With r2SCAN+rVV10, we obtain for the TaB2(10-11) [P6/mmm]/Li2O(111) [Fm-3m] interface (remark: this method failed a lab check: work of separation) an ideal work of separation (W_sep) of 0.835 J/m^2. With r2SCAN+rVV10, we obtain for the Y6WO12(11-20) [R-3]/Ba2ZnAs2(110) [Ibam] interface an ideal work of separation (W_sep) of 1.22 J/m^2, a shortest nearest-neighbor distance across the interface of 2.62 Å and an interface dipole potential of -0.695 eV. With r2SCAN+rVV10, we obtain for I-42m Ag2BaGeS4(001) on Fm-3m NaF(100) an ideal work of separation (W_sep) of 0.219 J/m^2, a shortest nearest-neighbor distance across the interface of 2.81 Å and an interface dipole potential of 0.329 eV. With r2SCAN+rVV10, we obtain for the TiSb2(110) [I4/mcm]/NiAl(110) [Pm-3m] interface an ideal work of separation (W_sep) of 2.07 J/m^2, a shortest nearest-neighbor distance across the interface of 2.40 Å and a contact potential across the interface of -0.293 eV. With r2SCAN+rVV10, we obtain for C2/c PrNbO4(110) on Pna21 ZnSiN2(100) an ideal work of separation (W_sep) of 1.61 J/m^2, a shortest nearest-neighbor distance across the interface of 1.68 Å and an interface dipole potential of -1.68 eV. Calculations on the Cu3Ge(100) [Pmmn]/TiO2(101) [P42/mnm] interface with r2SCAN+rVV10 (remark: this method failed a lab check: work of separation) yield an ideal work of separation (W_sep) of 1.23 J/m^2. With r2SCAN+rVV10, we obtain for the LaRh2(111) [Fd-3m]/SrIn2P2(0001) [P63/mmc] interface (remark: this method failed a lab check: work of separation) an ideal work of separation (W_sep) of 2.65 J/m^2. Calculations on F-43m ZnSe(100) on P4/nmm NdOBr(001) with r2SCAN+rVV10 yield an ideal work of separation (W_sep) of 0.417 J/m^2, a shortest nearest-neighbor distance across the interface of 2.94 Å and an interface dipole potential of 0.358 eV. With r2SCAN+rVV10, we obtain for the Sb2S3(100) [Pnma]/Cu3TaSe4(110) [P-43m] interface an ideal work of separation (W_sep) of 0.463 J/m^2, a shortest nearest-neighbor distance across the interface of 2.21 Å and an interface dipole potential of -0.536 eV. Calculations on the MoP(10-10) [P-6m2]/Cu2ZnSiS4(110) [Pmn21] interface with r2SCAN+rVV10 (remark: this method failed a lab check: work of separation) yield an ideal work of separation (W_sep) of 0.701 J/m^2. With r2SCAN+rVV10, we obtain for the MoS2(0001) [R3m]/Si(100) [Fd-3m] interface an ideal work of separation (W_sep) of 0.656 J/m^2, a shortest nearest-neighbor distance across the interface of 2.33 Å and an interface dipole potential of 0.400 eV. Calculations on P63/mmc WS2(0001) on 6H SiC(0001)B with r2SCAN+rVV10 yield an ideal work of separation (W_sep) of 0.642 J/m^2, a shortest nearest-neighbor distance across the interface of 2.30 Å and an interface dipole potential of -0.342 eV. With r2SCAN+rVV10, we obtain for Fm-3m Al(111) on P63/mmc Zr3Al3C5(0001) an ideal work of separation (W_sep) of 2.04 J/m^2, a shortest nearest-neighbor distance across the interface of 2.65 Å and a contact potential across the interface of 1.28 eV. With r2SCAN+rVV10, we obtain for the Co2FeGa(110) [Fm-3m]/CuAu3(110) [Pm-3m] interface an ideal work of separation (W_sep) of 3.08 J/m^2, a shortest nearest-neighbor distance across the interface of 2.57 Å and a contact potential across the interface of -0.366 eV. With r2SCAN+rVV10, we obtain for the AlInAs2(100) [P-4m2] [zincblende (110)]/Rb2CaH4(001) [I4/mmm] interface an ideal work of separation (W_sep) of 0.415 J/m^2, a shortest nearest-neighbor distance across the interface of 1.80 Å and an interface dipole potential of 2.51 eV. With r2SCAN+rVV10, we obtain for the Sn(110) [I41/amd]/Ir3Si(110) [I4/mcm] interface an ideal work of separation (W_sep) of 3.67 J/m^2, a shortest nearest-neighbor distance across the interface of 2.58 Å and a contact potential across the interface of -0.784 eV.